Computed values

[mBEEF] Sn2Sb2Te5 (P-3m1) (remark: doubtful: it includes the strain energy of another functional's geometry): enthalpy of formation = -0.16 eV per atom
[PET-MAD-S 1.6 (machine-learned potential)] In5P3AsSb (R3m): enthalpy of formation = -0.32 eV per atom
[HSEsol] LiBa2CuO4 (P4/mmm) (remark: doubtful): directionally averaged hole effective mass (harmonic mean) = 1.083 m₀
[r2SCAN] Al2PSbO8 (Cmmm): theoretical bandgap energy = 2.85 eV
[HSE06] BeHg2Zn2Te5 (R3m): average electron effective mass = 0.09 m₀
[PBEsol] Hf2N2S (Immm): Debye temperature from elastic wave velocities = 375.0 K
[LDA] IrNi (Pm-3m): V/N = 12.0 Å3/atom
[PBEsol] TiMoPd (P4/nmm) (remark: without LO-TO splitting): maximum zone-center phonon frequency (no LO-TO splitting) = 287 cm^-1
[PBEsol] Li3VS3Se (R3m): V/N = 26.2 Å3/atom
[PBEsol] NaAsTi2O6 (C2/m): V/N = 13.3 Å3/atom
[mBEEF] Y2PtCu (Fm-3m), in the unit cell of Y2PtAg: average DOS within approximately ±0.2 eV of the Fermi level = 0.637 states/eV per atom, mean Fermi velocity ⟨v_F⟩ = 5.612 10⁵ m/s
[HSE06] LaYAgZn (P4mm): average DOS within approximately ±0.2 eV of the Fermi level = 0.717 states/eV per atom, mean Fermi velocity ⟨v_F⟩ = 3.671 10⁵ m/s
[SevenNet-l3i5 (machine-learned potential)] NiHf (P2_1/m) (remark: doubtful): minimum optical phonon frequency ω_min at the Γ point (imaginary modes negative) = 72.92 cm^-1
[r2SCAN] Hf5Al2 (C2/m), at a pressure of 6 GPa: average DOS within approximately ±0.2 eV of the Fermi level = 0.840 states/eV per atom
[r2SCAN+rVV10+SOC] LiTlBr2 (Cmcm): directionally averaged hole effective mass (harmonic mean) = 0.699 m₀
[HSE06] YNbN2 (R-3m): theoretical bandgap energy = 0.00 eV